monoclinic HgSn2PbTe4 in #10; PET-OMat-S (machine-learned potential); bulk modulus: 39 GPa
hexagonal ZrTiCGe in #187; PBEsol; bulk modulus: 159 GPa